First-principles data

| crystal | case | theory | remark | result |
|---|---|---|---|---|
| bare W(110) surface | reaction AlMe2(OiPr) → AlC4H10O* + CH3* (AlMe2(OiPr) = isopropoxodimethylaluminium) at a full inhibitor layer of aniline (bound by aniline → C6H6N* + ½ H2; 2.7 per nm²), less one molecule per cell,, 1.48 nm² cell, gas at 10 Pa | transition-state theory on optB88-vdW//r2SCAN+rVV10 | not checked against measurements; the product can fall back, so it assumes a further step that takes 1 s; with estimated vibrations | log10 of the site-normalised net rate (s⁻¹) at 150 °C, parallel reactions not considered 2.1; log10 of the site-normalised net rate (s⁻¹) at 250 °C, parallel reactions not considered 1.7; log10 of the site-normalised net rate (s⁻¹) at 350 °C, parallel reactions not considered 0.8 |
| m-HfO₂(-111) with surface hydroxyls present as bridging OH (2.3 nm⁻²) and terminal OH (2.3 nm⁻²) | tetrakis(dimethylamido)hafnium adsorbed on a full inhibitor layer of (dimethylamino)trimethylsilane (bound by SiMe3(NMe2) + H* → SiC3H9* + C2H7N; 3.1 per nm²), 1.31 nm² cell | rev-vdW-DF2//r2SCAN+rVV10 | not checked against measurements | molecular adsorption energy (negative if bound) -0.58 eV |
| α-cristobalite SiO₂(101) with a surface OCH₃ density of 4.9 nm⁻² | reaction OMe* + RuO4 → RuO4(OMe)* (bound by one of its O in the place of that OMe), 1.63 nm² cell, gas at 10 Pa | transition-state theory on rev-vdW-DF2//r2SCAN+rVV10 | this method missed its lab check on sticking probabilities; with estimated vibrations | log10[k(250 °C)/s⁻¹] for the adsorbed precursor state reacting -0.2 |
| bare Cu(111) surface | reaction HfCp2Me2 → C12H15Hf* + H* (by C-H scission; HfCp2Me2 = bis(cyclopentadienyl)dimethylhafnium), 0.88 nm² cell, gas at 10 Pa | transition-state theory on r2SCAN+rVV10 | this method missed its lab check on sticking probabilities | E_a(from adsorbed state, 250 °C) in the Arrhenius rate law 1.02 eV; log10 of the forward prefactor in s⁻¹ at 250 °C, with the adsorbed state as the initial state 12.9; log10[k(250 °C)/s⁻¹] for the adsorbed precursor state reacting 3.1; log k_b (base 10, backward reaction, s⁻¹) at 250 °C 3.2; log10 of the reactive sticking coefficient at 250 °C -6.0 |
| bare Ru(0001) surface | reaction Si(NCO)4 → Si(NCO)3* + NCO*, 1.01 nm² cell | optB88-vdW//r2SCAN+rVV10 | r2SCAN+rVV10 missed its lab check on barriers; a lower path may exist | activation energy E_a referenced to the adsorbed state 1.05 eV; ΔE_TS (vs. separated reactants) -1.23 eV |
| bare TiN(100) | reaction Co(CO)3(NO) → O* + C3CoNO3* at a full inhibitor layer of butanethiol (bound by BuSH → C4H9S* + ½ H2; 5.6 per nm²), 1.78 nm² cell, gas at 10 Pa | transition-state theory on r2SCAN+rVV10 | not checked against measurements; a higher saddle may lie on the way; an unconfirmed saddle; the inhibitors move aside, over an unknown barrier; the reference layer relaxed to a lower form; with estimated vibrations | log k_b (base 10, backward reaction, s⁻¹) at 250 °C -2.8; log10 of the reactive sticking coefficient at 250 °C -26.0 |